Formula & Space group & Case & Functional & Nearest-neighbor Ge-Cd distance (charge state -1) [Å] & Ge off-site displacement, q = -1 [Å] \\
\hline
cubic cadmium(II) sulfide & F-43m, No. 216 & Ge at the S position & DD-RSH-CAM & 2.53 & 0.13 \\